Simulation summary

Task: estimate the ωB97M-V/SMD//B3LYP-D4 result for the aqueous cleavage of the Si-Si bond of Si(SiH3)2(OH)-SiH3 (a cluster model of silicon) by H2F3⁻ (3 further explicit waters, etchant at 1 mol/L, associative path) (remark: this method missed its lab check).
Answer: Gibbs energy of activation at 25 °C taken as the largest increase from the reactants or any preceding minimum 77.0 kJ mol⁻¹, base-10 logarithm of the per-bond Eyring rate in s⁻¹ at 25 °C and an etchant concentration of 1 mol L⁻¹ -0.7 and log k_2 (Eyring, per bond, k_2 in M⁻¹ s⁻¹, 25 °C, infinite dilution) -0.7

Q: What does ωB97M-V/SMD//B3LYP-D4 give for the aqueous cleavage of the In-O bond of In(OH)F(H2O)-OIn(OH)2(H2O) (a cluster model of In2O3) by F⁻ (3 further explicit waters, etchant at 1 mol/L, a path on which the metal first binds the new group) (remark: this method missed its lab check; rough, as its top isn't a saddle; the metal has fewer neighbors than in many solids, so may react far more easily than its film; the metal may hold too few waters; ωB97M-V's barriers on metals are below measured ones; forms with a further bridge, which can be much lower, were left out)?
A: The Gibbs energy of activation at 25 °C taken as the largest increase from the reactants or any preceding minimum is 38.4 kJ mol⁻¹ and the base-10 logarithm of the per-bond Eyring rate in s⁻¹ at 25 °C and an etchant concentration of 1 mol L⁻¹ is 6.1.

Q: What does LC-ωPBE-D3(BJ)/SMD//B3LYP-D4 give for OH⁻-induced splitting of Ga(OH)2(H2O)-AsH2 (GaAs model cluster) at its Ga–As bond under aqueous conditions (4 further explicit waters, etchant at 1 mol/L, hydrolysis) (remark: this method missed its lab check; rough, as its top isn't a saddle; the metal has fewer neighbors than in many solids, so may react far more easily than its film; the metal may hold too few waters; ωB97M-V's barriers on metals are below measured ones)?
A: The Gibbs energy of activation at 25 °C taken as the largest increase from the reactants or any preceding minimum is 80.8 kJ mol⁻¹ and the base-10 logarithm of the per-bond Eyring rate in s⁻¹ at 25 °C and an etchant concentration of 1 mol L⁻¹ is -1.4.

Q: What does DLPNO-CCSD(T)/CBS//B3LYP-D4 plus ωB97M-V/SMD solvation give for the aqueous cleavage of the Si-Cl bond of SiCl(OH)2-Cl by HF (3 further explicit waters, etchant at 1 mol/L, an alternative to the lowest path found, direct path with no adduct) (remark: this method missed its lab check)?
A: The Gibbs energy of activation at 25 °C taken as the largest increase from the reactants or any preceding minimum is 58.9 kJ mol⁻¹.

Q: What does PBE0-D3(BJ)/SMD//B3LYP-D4 give for the aqueous cleavage of the Ge-Si bond of GeH(SiH3)(OH)-SiH3 (a cluster model of SiGe) by HF2⁻ (3 further explicit waters, etchant at 1 mol/L, an alternative to the lowest path found, direct path with no adduct) (remark: this method missed its lab check; ωB97M-V's barriers for Ge and SiGe are far above those from measured etch rates)?
A: The Gibbs energy of activation at 25 °C taken as the largest increase from the reactants or any preceding minimum is 144.8 kJ mol⁻¹.

Task: estimate the ωB97M-V/SMD//B3LYP-D4 result for the aqueous oxidation of the Ge-Ge bond of GeH(GeH3)2-GeH3 (a cluster model of germanium) by H2O2 (3 further explicit waters, etchant at 1 mol/L, one-step oxidation) (remark: this method missed its lab check; B3LYP-D4 and ωB97M-V disagree, so the saddle may be misplaced; probably too high, as this functional overestimates saddles with a long O-O bond; ωB97M-V's barriers for Ge and SiGe are far above those from measured etch rates).
Answer: Gibbs energy of activation at 25 °C taken as the largest increase from the reactants or any preceding minimum 178.8 kJ mol⁻¹, base-10 logarithm of the per-bond Eyring rate in s⁻¹ at 25 °C and an etchant concentration of 1 mol L⁻¹ -18.5 and log k_2 (Eyring, per bond, k_2 in M⁻¹ s⁻¹, 25 °C, infinite dilution) -18.5

Q: What does r²SCAN-D4/SMD//B3LYP-D4 give for the aqueous oxidation of the In-As bond of In(OH)2(H2O)-AsH2 (a cluster model of InAs) by H2O2 with H3O⁺ (3 further explicit waters, etchant at 1 mol/L, its parts already together, an alternative to the lowest path found, multistep oxidation) (remark: this method missed its lab check; the vibrations don't confirm a saddle; the metal has fewer neighbors than in many solids, so may react far more easily than its film; the metal may hold too few waters; ωB97M-V's barriers on metals are below measured ones)?
A: The Gibbs energy of activation at 25 °C taken as the largest increase from the reactants or any preceding minimum is 78.6 kJ mol⁻¹.

Task: estimate the DLPNO-CCSD(T)/CBS//B3LYP-D4 plus ωB97M-V/SMD solvation result for the aqueous cleavage of the Si-N bond of Si(NH2)3-NH2 (a cluster model of silicon nitride) by F⁻ with NH4⁺ (3 further explicit waters, etchant at 1 mol/L, its parts already together, associative path) (remark: this method missed its lab check; ωB97M-V's Si-N barriers are far below those from measured etch rates).
Answer: Gibbs energy of activation at 25 °C taken as the largest increase from the reactants or any preceding minimum 42.5 kJ mol⁻¹ and log10(k_Eyring/s⁻¹) per bond at 25 °C with 1 mol/L pre-associated etchant 5.3

Q: What does PBE0-D3(BJ)/SMD//B3LYP-D4 give for aqueous Si–N bond cleavage in Si(NH2)3-NHSi(OH)3 (Si3N4 cluster model) by H2O with the assistance of H3PO4 (3 further explicit waters, etchant at 1 mol/L, an alternative to the lowest path found, associative path) (remark: this method missed its lab check; ωB97M-V's Si-N barriers are far below those from measured etch rates)?
A: The Gibbs energy of activation at 25 °C taken as the largest increase from the reactants or any preceding minimum is 48.1 kJ mol⁻¹.

Q: What does ωB97M-V/C-PCM//B3LYP-D4 give for the aqueous cleavage of the Si-C bond of Si(OH)3-CH2SiH3 (a cluster model of SiC or SiCO) by F⁻ with NH4⁺ (3 further explicit waters, etchant at 1 mol/L, its parts already together, associative path) (remark: this method missed its lab check)?
A: The Gibbs energy of activation at 25 °C taken as the largest increase from the reactants or any preceding minimum is 133.9 kJ mol⁻¹ and the log10(k_Eyring/s⁻¹) per bond at 25 °C with 1 mol/L pre-associated etchant is -10.7.

Q: What does LC-ωPBE-D3(BJ)/SMD//B3LYP-D4 give for OH⁻-induced splitting of InCl2(H2O)-SbH2 (InSb model cluster) at its In–Sb bond under aqueous conditions (3 further explicit waters, etchant at 1 mol/L, hydrolysis) (remark: this method missed its lab check; the metal has fewer neighbors than in many solids, so may react far more easily than its film; the metal may hold too few waters; ωB97M-V's barriers on metals are below measured ones)?
A: The Gibbs energy of activation at 25 °C taken as the largest increase from the reactants or any preceding minimum is 120.6 kJ mol⁻¹ and the base-10 logarithm of the per-bond Eyring rate in s⁻¹ at 25 °C and an etchant concentration of 1 mol L⁻¹ is -8.3.

Q: What does ωB97M-V/SMD//B3LYP-D4 give for Si-O scission by HF with HOAc (aqueous, SiO2 modeled as the cluster Si(OH)3-OSi(OH)3) (3 further explicit waters, etchant at 1 mol/L, its parts already together, a second alternative to the lowest path found, associative path) (remark: this method missed its lab check)?
A: The Gibbs energy of activation at 25 °C taken as the largest increase from the reactants or any preceding minimum is 57.6 kJ mol⁻¹.